Calculated properties

When AlAs (+1.5% axial strain in the [001] direction) is calculated with GFN1-xTB (tight binding), the strain energy Es is 0.737 meV/atom and the applied uniaxial stress (σ > 0 for tension) is 0.752 GPa.

When Ag3Cu4Al3 (space group P3m1) (+3% biaxial strain in the (0001) plane) is calculated with r2SCAN (remark: doubtful), the strain energy Es is 13.75 meV/atom.